{"formula": "monoclinic Ni2Cu(001) slab", "sg": "C2/c", "case": "6.1 Å thick film", "xc": "hybrid DFT (HSE06)", "remark": "doubtful: the cells may be in different spin or electronic states, so their differences needn't come from the stated change", "DOS within ~0.2 eV of E_F [states/eV per atom]": 0.211, "DOS spin polarization near E_F [%]": -1.45, "maximum local spin moment [μB]": 0.968}
{"formula": "tetragonal Ta2MoSi2", "sg": "P4/mbm", "xc": "hybrid DFT (HSE06)", "DOS within ~0.2 eV of E_F [states/eV per atom]": 0.417}
{"formula": "RhNiAl2", "case": "(110)-cut slab, approximately 12 Å thick, with Ga on the outermost Al sites", "xc": "SOGGA", "DOS within ~0.2 eV of E_F [states/eV per atom]": 0.526}
{"formula": "HfAuAl", "sg": "P63/mmc", "xc": "DFT (LDA)", "DOS within ~0.2 eV of E_F [states/eV per atom]": 0.753}
{"formula": "tetragonal MoRu2Al", "sg": "P4/mmm", "xc": "hybrid DFT (HSE06)", "DOS within ~0.2 eV of E_F [states/eV per atom]": 0.451, "Fermi-surface average of v_F [10⁵ m/s]": 6.129}
{"formula": "orthorhombic FeCo3Pd3(010) slab", "sg": "Imm2", "case": "8.9 Å thick film", "xc": "DFT (r2SCAN)", "DOS within ~0.2 eV of E_F [states/eV per atom]": 0.725, "DOS spin polarization near E_F [%]": -64.10, "maximum local spin moment [μB]": 3.270}
{"formula": "rhombohedral CoNiCu3", "sg": "R3m", "xc": "hybrid DFT (HSE06)", "DOS within ~0.2 eV of E_F [states/eV per atom]": 0.259, "DOS spin polarization near E_F [%]": -18.60, "maximum local spin moment [μB]": 2.113}
{"formula": "monoclinic IrIn(100) slab", "sg": "C2/m", "case": "12.0 Å thick film", "xc": "hybrid DFT (HSE06)", "DOS within ~0.2 eV of E_F [states/eV per atom]": 0.406}